{"formula": "ordered HfS1.25Se0.75", "sg": "P3m1, trigonal", "case": "Nb on the Hf site (site 2 of 4), 1 out of 12", "xc": "HSE06+D3(BJ)", "remark": "doubtful: the k-mesh, or the interpolation on it, may be too coarse", "calculated largest energy gap near the Fermi level [eV]": 0.394, "total spin magnetic moment of the cell [μB]": 0.500, "maximum site-projected spin moment [μB]": 0.362}
{"formula": "Cs2ZrBr5I", "sg": "I4mm, tetragonal", "case": "neutral vacancy on the I sublattice, supercell of 36 atoms", "xc": "revM06", "calculated largest energy gap near the Fermi level [eV]": 3.189, "total spin magnetic moment of the cell [μB]": 1, "maximum site-projected spin moment [μB]": 0.719}
{"formula": "Cd4HgSTe4", "sg": "R3m, rhombohedral", "case": "Br on the S site, 1 out of 4", "xc": "HSE06", "calculated largest energy gap near the Fermi level [eV]": 0.426, "calculated HOMO-LUMO energy gap ΔEHL [eV]": 0.000}
{"formula": "CdHgZn2Te4", "sg": "P-4m2, tetragonal", "case": "Se on the Te site (next to 2 Hg and 2 Zn), with 6.25% selenium", "xc": "GGA-PBEsol", "calculated largest energy gap near the Fermi level [eV]": 0.382, "calculated HOMO-LUMO energy gap ΔEHL [eV]": 0.382}